Computed values

DFT (PBEsol) predicts that Ta at the Σ5 (210)[001] symmetric tilt grain boundary in fcc Rh (1.24 solute atoms per nm²) (remark: the same calculation in r2SCAN missed its lab check) has a solute segregation energy from its most stable site in bulk Rh to the most favourable segregation site (negative for exothermic segregation) of -0.12 eV.